Computed values

Formula, Space group, Theory, Remark, ΔE_f [eV per atom]
Cr3Ge, "P63/mmc, hexagonal", HSE, -, 0.79
ZnCdGe2As4, P1, LDA, doubtful: it includes the strain energy of another functional's geometry, -0.04